## ordered MgGa0.5Al1.5O4 [R3m], fluorine-for-oxygen substitution (F(O)) (next to 3 Al and 1 Mg), site fraction 1/32
DFT-PBEsol results
ΔE_sub: 1.50 eV

## intermetallic CoIn8 [P-62m]
PBEsol+DMFT results
largest paramagnetic-state d-shell local moment at long times: 0.196 μ_B
largest instantaneous d-shell magnetic moment: 1.381 μ_B
quasiparticle mass enhancement: 1.183

## K2HgTe2 (potassium mercury telluride) [C2/m], (0 1 0)-oriented surface, 10.6 Å slab
HISS results
ionization energy: 5.38 eV

## CsH4MnO2F4 [C2/c], neutral missing hydrogen atom (v(H)) (site 2 of 2), simulation box of 24 atoms
LDA+U results
remark: doubtful
calculated largest eigenvalue gap in the neighborhood of the Fermi level: 1.674 eV